Simulation summary

Within DFT-PBE, BaMnPbBi [Imm2] is found to have a formation energy of -0.2 eV per atom.
Na2FeO3 [Cmc21] was studied in DFT (LDA) (remark: doubtful: it includes the strain energy of another functional's geometry), where its formation energy equals -1.6 eV per atom.
Within PBE+D3(BJ), Ga3PAsSb [Cm] is found to have a formation energy of -0.2 eV per atom.
In2GaAlO6 [R3] was studied in DFT-PBEsol, where its formation energy equals -2.0 eV per atom.